## single Fe adatom on the bare wurtzite ZnO(10-10) surface, no reaction with the surface
HSE06+D3(BJ)//r2SCAN+rVV10 results
remark: the same calculation in r2SCAN+rVV10 missed its lab check
Eb = E_slab + E_atom − E_slab+atom: 2.25 eV

## adsorbate-free W(110), band of the C-C stretch of C bonded to three C and Ru (mixed with the antisymmetric deformation of CH3 bonded to C; one mode per cell) at the reacting site after the step Ru(dmbd)(CO)3 → Ru(dmbd)(CO)2* + CO* (dmbd = 2,3-dimethylbutadiene), in-plane cell area of 1.1 nm²
r2SCAN+rVV10 results
remark: the product may have lower forms
average length of the stretching bonds: 1.435 Å
Cartesian interatomic force constant along the bond: 25.4 eV/Å²
proportion of the band due to the named motion: 36 %

## c-BN, copper on the boron site, spin magnetic moments of 3 and 2 μB in charge states +1 and 0, respectively
r²SCAN results
remark: such energies were too low in their lab check
vertical emission energy for recombination of a conduction band electron with the defect in charge state +1: 4.19 eV
Franck-Condon photoionization energy for electron release from charge 0: 4.90 eV
Eem for hole capture at q = 0 (vertical, if radiative): 0.10 eV
vertical hole photoionization energy of the defect in charge state +1: 0.81 eV

## wurtzite AlN (space group P63mc), Na on Al's site, charge +2, spin 1, about C3v symmetry, nucleus: N with 3 Al at 1.91 Å and 1 Na at 2.28 Å, 3.58 Å from the atom with the most spin
r2SCAN on HSE06 geometries results
remark: the ground state is unsure; may be spin-contaminated
quadrupolar coupling constant CQ for nitrogen-14: 5.32 MHz
N↑ − N↓ in the atom's Voronoi cell: -0.677 electrons

## ionization of [As(C6H4O2)(OH)] in water to its conjugate base [AsO(C6H4O2)]⁻ and H⁺, ligand, in any protonation state: catecholate
DLPNO-CCSD(T)/CBS//B3LYP-D4 plus ωB97M-V/SMD solvation with no outer waters and a literature proton hydration energy results
remark: the same calculation in ωB97M-V/SMD missed its lab check; the method's mean absolute error on like measurements is 4.4 log units
pKa (25 °C): 10.9

## adsorbed WCl6 on the Si-terminated tetragonal-phase WSi2(112) slab with a preadsorbed N(CH3)2 coverage of 3.2 nm⁻², in-plane cell area 1.24 nm²
optB88-vdW//rev-vdW-DF2 results
remark: the same calculation in rev-vdW-DF2 missed its lab check on clean surfaces; it may split as it lands; an adsorbed state may be short-lived
change in adsorbate binding energy from the clean surface (positive = weakened, negative = strengthened): 0.01 eV

## diamond(100)-(2×1), with one H on each dimer atom, after replacing 15.8 H per nm² by Br, removal of one surface atom as CBr2(g), surface area of 1.01 nm² per cell
rev-vdW-DF2//r2SCAN+rVV10 results
remark: not checked against measurements; a rebuilt layer, which a real surface needn't reach; an upper bound; its electronic state is in doubt
lowest-energy removal cost among the sites examined, any ligands taken off the surface: 5.34 eV

## amorphous In-Zn oxide (In:Zn = 2:1), O atom (neighbours In at 2.14 Å (which has 5 O), In at 2.19 Å (5 O), In at 2.24 Å (6 O), In at 2.28 Å (6 O)), defect-free, quenched sample 1, 1 eV broadening, energy scale calibrated to ZnO's measured peak
LAK with a full core hole on r2SCAN geometries results
remark: such values missed their lab check; a learned potential made the glass
photon energy at which the O K-edge absorption cross section first reaches 0.25 Mb: 531.65 eV
spectral centroid Ec of the oxygen K-edge absorption in the range 528 to 548 eV: 538.06 eV
O K-edge XAS peak position (1st of 4 peaks): 534.1 eV
O K-edge absorption peak energy (2nd of 4 peaks): 536.9 eV
O K-edge photoabsorption peak location (no. 3 of 4): 540.8 eV
O K-edge XAS peak position (4th of 4 peaks): 542.6 eV